First-principles data

Within HSE06, TiVS4 (I41md) (remark: doubtful: it includes the strain energy of another functional's geometry) is found to have an energy of mixing ΔE_mix (reference states: TiS2 and VS2, both in space group P42/mnm) of 31.94 meV atom⁻¹.